compound; method; remark; reaction energy E_rxn, non-interacting separate adsorbates [eV]
scission of surface-bound CNH2 into surface-bound NH2 and a carbon adatom on Ru(0001); r2SCAN+rVV10//rev-vdW-DF2; not checked against measurements; -0.18
Zn(C2H5)2F* + MoF4* → Mo(C2H5)F4* + Zn(C2H5)F* on Mo(110); rev-vdW-DF2; "this method puts whole depositions too far uphill; a bond is so stretched that an adsorbate may be little more than its pieces"; 0.12